{"formula": "H_i near the SiO2/Al0.25Ga0.75N interface, both polar faces of Al0.25Ga0.75N", "case": "1.0 Å into the amorphous SiO2 from interface 1, the metal face, (0001), of Al0.25Ga0.75N against SiO2, bonded to 1 O at charge +1, bonded to 1 Ga at charge -1", "xc": "r2SCAN", "remark": "one site in one model; a metastable level in HSE06; the H stays a proton, with its electrons on the stack's own atoms; the same calculation in HSE06 missed its lab check", "transition level above valence band of Al0.25Ga0.75N (+1/0) [eV]": 2.90, "transition level above valence band of Al0.25Ga0.75N (0/-1) [eV]": 1.44}
{"formula": "O vacancy with 2 N in place of 2 O beside it near the interface of Al2O3 on Al0.25Ga0.75N(0001)", "case": "0.8 Å into the amorphous Al2O3 from interface 1, the Ga face, (0001), of Al0.25Ga0.75N against Al2O3", "xc": "HISS", "remark": "one site in one model; a metastable level in HSE06; the glass itself may hold the carrier; the same calculation in HSE06 missed its lab check", "transition level above valence band of Al0.25Ga0.75N (+2/+1) [eV]": 0.46}
{"formula": "an N vacancy with added H near the interface of Si3N4 on the polar faces of Al0.25Ga0.75N", "case": "1.4 Å into the amorphous Si3N4 from interface 2, the N face, (000-1), of Al0.25Ga0.75N against Si3N4", "xc": "HISS", "remark": "one site in one model; the passivant doesn't stay bonded at the defect; its depth differs with its charge; the same calculation in HSE06 missed its lab check", "transition level above valence band of Al0.25Ga0.75N (+2/0) [eV]": 3.34}